Simulation summary

Compound  Symmetry  Case  Method  Remark  Result
rhombohedral Zn$_{17}$BS$_{18}$  R3m  -  r2SCAN+D3(BJ)  doubtful: the moment doesn't fit the electron count, so bands are partly filled on this k-mesh  calculated width of the largest electronic gap close to E$_F$ 2.680 eV; calculated energy gap between occupied and unoccupied states 0.000 eV
PdCoO$_2$ delafossite  -  C at the O position ($\mathrm{C_{O}}$), 1 in 14  DFT (PBEsol)  -  ΔE$_{sub}$ 3.81 eV
trigonal Ta$_2$WMoC$_4$(11$\bar{2}$0) surface  P3m1  7.4 Å film  DFT (PBEsol)  -  DOS within ~0.2 eV of E$_F$ 0.557 states/eV per atom
orthorhombic titanium monosilicide (TiSi)  Cmmm  (010)-oriented surface, 10.3 Å film  DFT-LDA  -  DOS within ~0.2 eV of E$_F$ 0.776 states/eV per atom
tetragonal RuCo$_2$CuAl$_4$  P4/mmm  neutral missing Co atom ($\mathrm{v_{Co}}$) (site 1 of 2), 32-atom cell, from the pure elements  r2SCAN meta-GGA  -  defect formation energy 0.80 eV
rhombohedral KIBr$_2$  R$\bar{3}$m  neutral missing K atom ($\mathrm{v_{K}}$), 28-atom cell, from the pure elements  r2SCAN+D3(BJ)  -  defect formation energy 4.47 eV
monoclinic ZrIr$_3$Ge$_4$  Pm  -  DFT-LDA  -  DOS within ~0.4 eV of E$_F$ 0.489 states/eV per atom
monoclinic YMoN$_3$(001) surface  C2/c  5.8 Å film  HISS+SOC  -  calculated band gap E$_g$ 2.91 eV
monoclinic TiNb$_3$Co$_7$Cu  Cm  neutral missing Co atom ($\mathrm{v_{Co}}$) (next to 6 Co), 36-atom cell  r2SCAN meta-GGA  -  mean radial displacement of the defect's first coordination shell (positive outward) -0.114 angstrom; maximum change in position of a host atom 0.229 angstrom
MgZr$_2$  -  (10$\bar{1}$1) surface slab, about 14 Å thick, with In for the outermost Mg  DFT (PBEsol)  -  calculated band gap E$_g$ 0.00 eV
tetragonal NbWMo$_2$Si$_8$  I4/mmm  neutral Nb-on-Mo antisite defect ($\mathrm{Nb_{Mo}}$), 24-atom cell, from the pure elements  r2SCAN-L  -  defect formation energy 0.12 eV
hexagonal Ba$_2$AgAuAs$_2$  P$\bar{6}$m2  -  PET-OMat-S (machine-learned potential)  -  incompressibility 49 GPa
tetragonal NbIr$_2$(001) surface  I4$_1$/amd  18.0 Å film  r2SCAN meta-GGA  -  average nearest-neighbor distance ⟨d$_{NN}$⟩ 2.721 angstrom; film thickness (nucleus to nucleus) 16.02 angstrom; minimum interatomic distance 2.692 angstrom
cubic VCo$_3$  Pm$\bar{3}$m  Pd at the vanadium position ($\mathrm{Pd_{V}}$), 1 in 8  HISS  -  DOS within ~0.4 eV of E$_F$ 0.358 states/eV per atom
K2PtH4  P42/mnm  (100) surface, 13.9 Å film  HISS  -  calculated minimum vertical band gap 4.494 eV
LaTaGe  -  (100) surface slab, about 8 Å thick (on the ordered crystal's own axes), with Y for the outermost La  DFT (PBEsol)  -  average nearest-neighbor distance ⟨d$_{NN}$⟩ 2.776 angstrom; vertical height h between the lowest and highest atoms 6.183 angstrom; nearest-neighbor distance between a substituted site and the rest of the film 2.948 angstrom
tetragonal Ca$_5$Sn$_2$Sb  I4/mcm  neutral interstitial O ($\mathrm{O_{i}}$), 32-atom cell, from the pure elements  r2SCAN meta-GGA  -  defect formation energy -6.01 eV
hexagonal WSSe  P$\bar{6}$m2  Nb at the W position ($\mathrm{Nb_{W}}$) (next to 6 S), 1 in 8  PET-OMat-S+D3(BJ) (machine-learned potential)  -  ΔE$_{sub}$ -1.05 eV
SrAuP  P-6m2  (11-20) surface, 4.3 Å film  r2SCAN meta-GGA  -  specific surface energy 0.87 J m-2
trigonal CaMgPt$_2$Al$_2$  P$\bar{3}$m1  -  r2SCAN meta-GGA  -  volume 19.0 Å³/atom
monoclinic ordered PbS$_{0.6}$Se$_{0.4}$(110) surface  C2/m  8.0 Å film  r2SCAN+SOC  -  electron affinity χ 3.88 eV
orthorhombic CdZnSSe(100) surface  Pmn2$_1$  4.0 Å film  PBEsol+D3(BJ)  doubtful: it includes the strain energy of another functional's geometry  specific surface energy 0.59 J m-2
AmP  Fm-3m  (001) surface, 16.8 Å film  DFT (PBEsol)  -  workfunction 3.72 eV
α-sodium monouranate(100) surface  -  11.4 Å film  HSE06 hybrid DFT  -  electron affinity χ 3.12 eV
AsP  -  Ge at the As position ($\mathrm{Ge_{As}}$) in a sheet, 6.25% Ge  r2SCAN meta-GGA  -  electron affinity χ 4.82 eV
RuNi4Ga5  P4/mmm  -  r2SCAN+rVV10  -  DOS within ~0.2 eV of E$_F$ 0.462 states/eV per atom
triclinic MgZn$_7$Se$_2$Te$_6$  P1  -  GW (G₀W₀@r2SCAN)  -  calculated width of the largest electronic gap close to E$_F$ 2.329 eV; calculated energy gap between occupied and unoccupied states 2.329 eV
tetragonal strontium orthogermanate (Sr$_2$GeO$_4$)  I4/mmm  neutral interstitial H ($\mathrm{H_{i}}$), 35-atom cell, from the pure elements  r2SCAN meta-GGA  doubtful: it includes the strain energy of another functional's geometry  defect formation energy 2.57 eV
orthorhombic Nb$_3$GaC  Cmcm  -  PBEsol+DMFT  -  maximum dynamically screened moment of a d shell in the paramagnetic state 0.062 Bohr magnetons; largest instantaneous d-electron local moment 1.708 Bohr magnetons; mass enhancement m*/m 1.093
tetragonal LaAgOSe  P4/nmm  Ca at the Ag position ($\mathrm{Ca_{Ag}}$), 1 in 8  r2SCAN meta-GGA  -  calculated width of the largest electronic gap close to E$_F$ 1.754 eV; calculated energy gap between occupied and unoccupied states 0.000 eV
1T'-tantalum ditelluride  -  Ti at the Ta position ($\mathrm{Ti_{Ta}}$) (site 1 of 2), 1 in 9  DFT-LDA  doubtful: it includes the strain energy of another functional's geometry  ΔE$_{sub}$ -0.73 eV
Sc8TiC6  P1  close pair  r2SCAN meta-GGA  doubtful: it includes the strain energy of another functional's geometry  energy of the pair relative to the two isolated defects -0.051 eV